Task: estimate the r2SCAN result for B2 RhZn.
Answer: nearest neighbours (Rh–Zn) 2.59 Å

Q: What does r2SCAN give for Ca2Ir3NiSb4 (P-4m2, #115)?
A: The nearest neighbours (Ir–Sb) is 2.59 Å, the nearest neighbours (Ni–Sb) is 2.61 Å and the nearest neighbours (Ca–Ni) is 3.39 Å.